Simulation summary

When cleavage along the (111) plane of CeO₂ (#225) (fluorite-type structure, cut between atomic planes 1.57 Å apart, with O outermost on both sides) is calculated with r2SCAN, the tensile stress across the cleavage plane when rigidly opened by 1.05 Å is 8.34 GPa, the tensile stress across the cleavage plane when rigidly opened by 1.4 Å is 5.00 GPa, the tensile stress across the cleavage plane when rigidly opened by 1.9 Å is 2.28 GPa, the tensile stress across the cleavage plane when rigidly opened by 2.6 Å is 0.71 GPa and the tensile stress across the cleavage plane when rigidly opened by 3.6 Å is 0.12 GPa.

When AlMe3 adsorbed on fluorinated α-Al2O3(0001), with 15.3 bridging F per nm² (coverage 0.73 per nm², intact) is calculated with HSE06-D3//r²SCAN+rVV10 (remark: not checked against measurements), the adsorption energy referenced to half a gas-phase Al2Me6 dimer is 0.04 eV.

When a (001) superlattice of perovskite SrTiO3 and LaAlO3 (1 and 1 cation planes in turn, stress-free, space group P4bm, pseudocubic axes a ≤ b) is calculated with r²SCAN+rVV10 (remark: this method missed its lab check; omits the quantum motion that keeps real SrTiO3 non-polar), the soft-mode frequency along the a axis is 125 cm^-1, the wavenumber of the soft transverse optical phonon polarised along b is 125 cm^-1, the polar soft-mode frequency ω_SM along c is 184 cm^-1, the soft-mode fraction of the ionic dielectric tensor component ε_ion,aa is 0.10, the soft-mode fraction of the ionic dielectric constant along b is 0.10 and the ratio of the soft-mode dielectric strength to the ionic permittivity along c is 0.15.

When the gas-phase reaction CH3NC(CH3)NCO → CH3C(N)NCO + CH3 is calculated with r²SCAN+rVV10//PBE0-D3(BJ) (remark: not checked against measurements), the enthalpy of reaction at 298 K is 307.2 kJ/mol.

When the Hf self-interstitial (Hfᵢ) in monoclinic HfO₂ (#14) (charge +2, atom: O with 4 Hf at 2.11 to 2.22 Å, 2.1 Å from the defect) is calculated with r²SCAN ΔSCF (remark: such values missed their lab check), the O 1s binding energy shift with respect to the corresponding site in the pristine bulk is 0.84 eV, the O 1s BE shift referenced to the mean over O sites in the pristine host is 0.59 eV, the initial-state component of the oxygen 1s XPS chemical shift, referenced to the same crystallographic site in the defect-free host is 1.00 eV and the core-hole screening component of the oxygen 1s XPS chemical shift vs. the same crystallographic site in the defect-free crystal is -0.16 eV.

When tin-doped o-HfO₂ (Pbcn), dopant content 18.8% of cation sites (stress-free, one quasi-random Hf26Sn6O64 cell) is calculated with PBEsol (remark: not checked against measurements), the computed bandgap energy (counting any defect levels) is 3.9 eV.

When the reaction AlCpI* → Al(Cp)* + I* on Al-terminated γ-TiAl(110) is calculated with r²SCAN+rVV10//rev-vdW-DF2 (remark: the same calculation in rev-vdW-DF2 missed its lab check; the slab's lower magnetic state isn't used), the E_a from the adsorbed reactant is 0.09 eV.

We ran r2SCAN on F at the Σ3 STGB (boundary plane (111), tilt axis [11̄0]) in bcc Mo (interstitial, 2.91 solute atoms per nm²) and found that its minimum F-Mo distance is 2.22 Å, its Bader partial charge on the F solute is -0.82 e and its dilation normal to the GB plane relative to the clean GB is 0.21 Å.